Task: estimate the LDA result for a 4-layer stack of WSi2N4 in AbBcBbA BcCaCcB CaAbAaC BcCaCcB stacking (sites lettered from the bottom, anions in capitals) (remark: not checked against measurements).
Answer: lattice constant set equal to that of the freestanding monolayer 2.885 angstrom, change in electrostatic potential from the bottom vacuum to the top vacuum 140.9 mV and out-of-plane 2D polarization (positive upward) 1.248 pC/m

Q: What does optB86b-vdW give for a bilayer of GaSe-type In2SSe (S-In-In-Se from the bottom) on InSe sliding from AbbA BaaB to AbbA CbbC stacking (sites lettered from the bottom, anions in capitals, strained to a common lattice) (remark: not checked against measurements)?
A: The lattice parameter a is 3.982 angstrom, the Δ(V_vac,top − V_vac,bottom) is 17.7 mV and the switchable vertical polarization in 2D (half the absolute difference in areal dipole density between the two states) is 0.078 pC/m.

Q: What does rev-vdW-DF2 give for antiparallel bilayer GeI₂ sliding from AbC AcB to AbC BaC stacking (sites lettered from the bottom, anions in capitals) (remark: not checked against measurements)?
A: The lattice constant set equal to that of the freestanding monolayer is 4.231 angstrom, the Δ(V_vac,top − V_vac,bottom) is -19.3 mV, the switchable vertical polarization in 2D (half the absolute difference in areal dipole density between the two states) is 0.085 pC/m, the 2D elastic coefficient C11 for an individual layer is 26.0 N/m and the 2D elastic coefficient C12 for an individual layer is 6.3 N/m.

Q: What does optB86b-vdW give for a bilayer of ZrSSe (Se-Zr-S from the bottom) on HfSe2 sliding from AbC AbC to AbC BcA stacking (sites lettered from the bottom, anions in capitals, strained to a common lattice) (remark: not checked against measurements)?
A: The lattice parameter a is 3.718 angstrom, the Δ(V_vac,top − V_vac,bottom) is 25.0 mV and the switchable vertical polarization in 2D (half the absolute difference in areal dipole density between the two states) is 0.111 pC/m.

Task: estimate the r2SCAN+rVV10 result for a parallel bilayer of CdI2-type ZnBr2 on ZrS2 sliding from AbC AbC to AbC BcA stacking (sites lettered from the bottom, anions in capitals, strained to a common lattice) (remark: not checked against measurements).
Answer: lattice parameter a 3.695 angstrom, ZrS₂ layer strain (biaxial) 0.49 %, biaxial strain of the CdI2-type ZnBr2 layer -0.79 %, Δ(V_vac,top − V_vac,bottom) -29.8 mV, switchable vertical polarization in 2D (half the absolute difference in areal dipole density between the two states) 0.132 pC/m and interlayer binding energy (AbC AbC stacking) 14.66 meV/Å²

Q: What does r2SCAN+rVV10 give for a bilayer of GaSe-type In2SeTe (Te-In-In-Se from the bottom) on GaSe-type In2SeTe (Se-In-In-Te from the bottom) sliding from AbbA BaaB to AbbA CbbC stacking (sites lettered from the bottom, anions in capitals) (remark: not checked against measurements)?
A: The lattice constant set equal to that of the freestanding monolayer is 4.154 angstrom, the magnitude of the electrostatic potential step across a lone GaSe-type In2SeTe layer on this lattice is 0.290 V, the interlayer binding energy (in AbbA BaaB stacking) is 14.84 meV/Å², the sliding barrier out of AbbA BaaB stacking is 22.90 meV per unit cell, the sliding barrier per area (out of AbbA BaaB stacking) is 1.532 meV/Å² and the interlayer sliding barrier from the AbbA CbbC stacking is 14.29 meV per unit cell.

Task: estimate the r2SCAN+rVV10 result for ZrSSe(Se-Zr-S)/SnS₂ on sliding AbC AcB → AbC BaC, ZrSSe on top and its atoms listed from the bottom (sites lettered from the bottom, anions in capitals, strained to a common lattice) (remark: not checked against measurements).
Answer: lattice parameter a 3.692 angstrom, SnS₂ layer strain (biaxial) 1.02 %, in-plane strain of the ZrSSe layer (Se-Zr-S from the bottom), biaxial -1.09 %, magnitude of the electrostatic potential drop across a lone ZrSSe layer on this lattice 0.051 V, Δ(V_vac,top − V_vac,bottom) -113.6 mV and switchable vertical polarization in 2D (half the absolute difference in areal dipole density between the two states) 0.503 pC/m

Task: estimate the rev-vdW-DF2 result for a bilayer of GaSe-type GaInSe2 (Se-Ga-In-Se from the bottom) on ZrSe2 sliding from AbC AccA to AbC BaaB stacking (sites lettered from the bottom, anions in capitals, strained to a common lattice) (remark: not checked against measurements).
Answer: lattice parameter a 3.834 angstrom, Δ(V_vac,top − V_vac,bottom) -107.3 mV and switchable vertical polarization in 2D (half the absolute difference in areal dipole density between the two states) 0.475 pC/m